DFT results

With hybrid DFT (HSE06), we obtain for La$_2$Zr$_2$O$_5$S$_2$ (No. 139) a computed energy gap of 3.27 eV.
With DFT (r2SCAN), we obtain for Y4Mg3Si2 (P2/m) a heat of formation of -0.42 eV atom⁻¹.
Calculations on a (1 0 0)-oriented Ta$_2$Te$_2$O$_9$ surface (No. 60) with DFT (r2SCAN) yield an ionization potential of 5.98 eV.
Calculations on KBa$_{23}$Co$_7$O$_{36}$(NO$_4$) (No. 5) with r²SCAN+U yield a crystallographic density D$_x$ of 5.76 g/cm³ and a decomposition energy ΔE$_d$ (compound minus competing phases) of 15 meV atom⁻¹.
Calculations on Sr$_2$Be(SO$_4$)(OH)$_2$F$_2$ (No. 5) with derived from a search for surface states (r²SCAN) (remark: may differ on a face or cut of like energy) yield a surface-to-bulk band gap ratio (semilocal DFT) of 90 %.
With DFT (r2SCAN), we obtain for a (10$\bar{1}$1)-oriented AlTaN$_2$ surface (No. 194) a surface formation energy of 2.69 J/m2.
With DFT (r2SCAN), we obtain for MgCrO$_4$ (No. 2) a heat of formation of -2.26 eV atom⁻¹. Experiment gives MgCrO4 (phase not stated) a formation enthalpy of -1342.8 kJ/mol (298 K).
Calculations on PtBiSb (No. 198) with r²SCAN+rVV10 yield a crystallographic density D$_x$ of 12.11 g/cm³, a decomposition energy ΔE$_d$ (compound minus competing phases) of 10 meV atom⁻¹, a cohesive energy (E$_{coh}$) of 4.21 eV atom⁻¹ and a DOS at the Fermi level of 0.17 per eV per atom.
Calculations on Rb$_3$TaSe$_4$ (No. 31) with r²SCAN+rVV10 yield a crystallographic density D$_x$ of 4.26 g/cm³, a decomposition energy ΔE$_d$ (compound minus competing phases) of 43 meV atom⁻¹ and a cohesive energy (E$_{coh}$) of 4.01 eV atom⁻¹.
With DFT (r2SCAN), we obtain for Mg$_{13}$TeS$_{12}$ (No. 12) a cell volume per atom of 18.3 Å³ per atom.
Calculations on bixbyite-type Zr$_2$ON$_2$ (No. 73) with hybrid DFT (HSE06) yield a computed energy gap of 2.73 eV.
With DFT (r2SCAN), we obtain for a (1 1 0)-oriented MgAl$_2$SiN$_4$ surface (No. 31) (remark: on (110), C next to Al, H to N) a CH$_4$ dissociated-state energy with the fragments next to each other (r2SCAN meta-GGA) of -1.00 eV.
Calculations on Sc$_2$Ti$_3$B$_2$C$_4$ (No. 194) with DFT (r2SCAN) yield a cell volume per atom of 10.6 Å³ per atom.
Calculations on MgSb8 (R-3) with r²SCAN+rVV10 yield a modulus of rigidity (G) of 24 GPa and an E-modulus of 61 GPa.
Calculations on Al16O23 (P1) with DFT (r2SCAN) yield a bulk modulus B of 194 GPa.
Calculations on LiBiS2 (Fdd2) with DFT (r2SCAN) yield a computed minimum direct band gap of 1.10 eV.